HISS predicts that CuGa3As2Te2 (P-4m2, #115) (+1% biaxial strain in the (110) plane) has a calculated band gap of 1.2 eV.
M08-HX gives 2H-MoTe2 (P63/mmc) (+0.5% uniaxial strain along [11-20]) a calculated band gap of 3.0 eV. As measured, unstrained MoTe2 (2H, P63/mmc) has a band gap of 1.0 eV (indirect, bulk).
LDA gives ordered Mg0.5Zn0.5Se (P-4m2, #115) (at 2 GPa) a calculated band gap of 2.0 eV.
PBEsol predicts that ordered Mg0.5Cd0.5Se (P4/mmm, #123) has a calculated band gap of 0.0 eV.
HSE06 predicts that Ca2AgIn (Fm-3m, #225) has a calculated band gap of 0.0 eV.
PBEsol+D3 gives AgZnAsO4 (I-4, #82) (+1.5% biaxial strain in the (001) plane) a calculated band gap of 1.0 eV.
HISS gives Ti2MoAlN2 (Imm2) (at 16 GPa) a calculated band gap of 0.0 eV.
HSE06+D3(BJ) predicts that Zn2SiGeSe6 (R3, #146) (-1.5% uniaxial strain along [0001]) has a calculated band gap of 1.0 eV.
HSE06 gives GaAl3As4 (P3m1) (on the lattice of InAl3As4) a calculated band gap of 1.6 eV. Measurements on unstrained Ga0.25Al0.75As (alloy, F-43m) find a band gap of 2.0 eV (300 K, indirect, Schottky barrier photoresponse).
PBEsol+D3 gives Zn3SSe2 (Imm2, #44) a calculated band gap of 1.4 eV.
HSE12 predicts that ordered Hf0.5Ti0.5Au (P4mm, #99) (-2.25% biaxial strain in the (001) plane) has a calculated band gap of 0.0 eV.
CAM-B3LYP predicts that wurtzite boron arsenide (P63mc, #186) has a calculated band gap of 4.7 eV. When BAs (cubic, F-43m) is measured, the band gap is 1.81 eV.
HISS+SOC gives Ca2CuAuZn4Sn2 (Amm2, #38) a calculated band gap of 0.0 eV.
PBEsol gives Cu2MnSbS4 (I-42m, #121) a calculated band gap of 0.0 eV.
HSE06 predicts that LaAg2Zn (R-3m, #166) has a calculated band gap of 0.0 eV.
PBE0 predicts that Cs3KAu2AsP (Pm) has a calculated band gap of 2.1 eV.